DFT results

## RuNiCl₆, ultrathin sheet
LAK results
ionization energy: 6.62 eV

## trigonal W₄S₇Se in P3m1
GFN1-xTB (tight binding) results
calculated direct band gap: 1.494 eV

## Mg2TiGeO6 in R3
HSEsol results
calculated VBM–CBM gap: 4.70 eV

## BaMg2Bi2 in P-3m1
PBE results
lattice parameter a: 4.915 Å
c-axis lattice parameter: 8.311 Å
D_calc: 5.768 g cm⁻³
average nearest-neighbor distance: 3.102 Å
experiment: a = 4.86, c = 8.22 Å (Al2CaSi2 type, X-ray diffraction), density = 5.95 g/cm³ (Al2CaSi2 type, X-ray density)

## L11 PtCo
r2SCAN results
remark: not the ground state
mean density of states in a window of roughly ±0.4 eV centred on EF: 1.044 states/eV per atom
maximum spin magnetic moment on a single atom: 2.009 μ_B
experiment: PtCo (CuAuI type, P4/mmm): ordered moment = 1.6 μB (for Co, atomically ordered)

## AlGe2TaO6 in Fm-3m
vdW-DF-C09 results
remark: doubtful: it includes the strain energy of another functional's geometry
ΔEf: -2.19 eV per atom

## monoclinic ZrVS₄ in Pc, no spin
r2SCAN results
remark: doubtful: it includes the strain energy of another functional's geometry
ΔE with respect to the FM-initialized state: 475.3 meV per V atom

## hexagonal copper(II) selenide
MS2 results
mean density of states in a window of roughly ±0.4 eV centred on EF: 0.335 states/eV per atom

## tetragonal Ge₂Si in I4̄m2
vdW-DF-cx results
cell volume per atom: 22.6 Å3/atom

## orthorhombic BeZn₂S₂Te in Imm2
r2SCAN+D3(BJ) results
electron band mass: 0.24 m₀

## layered LiCoO2 in R-3m, +0.5% uniaxial strain along [0001]
vdW-DF-cx results
strain energy per atom: 0.130 meV per atom
uniaxial stress (tension positive): 1.027 GPa

## HfSi2GeO8 in Cm
PBE results
D_calc: 5.647 g cm⁻³
average nearest-neighbor distance: 1.819 Å
lattice parameter a: 10.07 Å
unit cell dimension b: 3.697 Å
c-axis lattice parameter: 7.380 Å
interaxial angle β in the conventional cell: 111.2 °

## cubic barium hydride (BaH₂) in Fm3̄m
GW (G0W0 from LDA) results
calculated direct band gap: 3.794 eV

## rhombohedral Cs₂LiCoF₆ in R3̄m
SevenNet-0 (machine-learned potential) results
cell volume per atom: 16.1 Å3/atom

## ZrMo2IrSi4 in Pm
PBE results
net spin moment: 0.06 μB per atom

## cubic BePd in Pm3̄m, on the lattice of BeCo
r2SCAN results
calculated VBM–CBM gap: 0.00 eV

## Cs3Mn2CrF12 in Amm2
PBEsol results
mean density of states in a window of roughly ±0.4 eV centred on EF: 0.149 states/eV per atom
spin polarization near EF: 99.90 %
maximum spin magnetic moment on a single atom: 3.160 μ_B

## rhombohedral PbSnS₃ in R3m, +1.6% biaxial strain in the (0001) plane
rev-vdW-DF2 results
remark: doubtful: the average over energy may be far from the value at the Fermi level itself, and can even change the other way
mean density of states in a window of roughly ±0.2 eV centred on EF: 0.172 states/eV per atom

## Ge2SSe, sheet, +2% biaxial strain in its plane
HSE06@PBE results
ionization energy: 4.89 eV

## rhombohedral Co₃Cu₄ in R3̄m, +2% biaxial strain in the (0001) plane
MEAM (force field) results
strain energy per atom: 7.747 meV per atom
mean in-plane stress (negative in compression): 5.094 GPa

## Ru3IrO8 in Cmmm, +2% biaxial strain in the (010) plane
r2SCAN results
mean density of states in a window of roughly ±0.4 eV centred on EF: 0.502 states/eV per atom
strain energy per atom: 16.86 meV per atom
mean in-plane stress (negative in compression): 12.78 GPa

## Hf₃SnS₈, ultrathin sheet
optB86b-vdW results
CBM depth below vacuum: 6.49 eV

## orthorhombic GeHf₂O₆ in C222
PBE results
remark: doubtful
mh* (harmonic average over directions): 2.824 m₀

## Mo5Ge3 in I4/mcm, -1.6% biaxial strain in the (001) plane
PBE results
strain component in the direction normal to (001): 1.301 %